Task: estimate the GGA-PBEsol result for the (100) surface of NiSi2 in I4/mcm (8.2 Å film).
Answer: mean NN distance 2.324 Å, film thickness (nucleus to nucleus) 7.053 Å and shortest interatomic distance 2.315 Å

Task: estimate the GGA-PBE result for the PNbS4(100) surface in I-4, No. 82 (t_film = 8.4 Å) (remark: doubtful: the cells may differ in a second way, such as a distortion that only some of them made, so their differences needn't come from the stated change).
Answer: computed E_g (direct) 0.553 eV

Q: What does GGA-PBE give for Ba2SrCaTi4O12 in I4/mmm, No. 139?
A: The CBM effective mass is 0.58 m0.

Task: estimate the GGA-PBEsol result for O substituting for N (site 5 of 5) in Sc3InAlN5 in R3m (20% O).
Answer: unit cell dimension a 3.120 Å, length of lattice vector c 40.20 Å, mean dopant–neighbour distance over the 6 closest atoms 2.372 Å and lattice volume change on a per-atom basis 3.593 %

Q: What does r²SCAN give for the epsilon-TiH2(101) surface (t_film = 7.6 Å) (remark: doubtful: it includes the strain energy of another functional's geometry)?
A: The surface energy σ is 1.36 J/m².

Task: estimate the optB88-vdW result for a sheet of 1T-TiSe2 in P-3m1 (3 layers).
Answer: density of states within about 0.2 eV of the Fermi energy 0.239 states/eV per atom

Task: estimate the GGA-PBE result for F substituting for O in YAuO2 in P63/mmc (under -1.5% of biaxial strain in the (0001) plane, 1 in 16).
Answer: substitution energy 0.89 eV

Q: What does r2SCAN+SOC give for a slab cut parallel to the (100) plane of ThCu2Ge2 (~8 Å thick, indexed on the ordered crystal's axes)?
A: The density of states within about 0.2 eV of the Fermi energy is 0.466 states/eV per atom.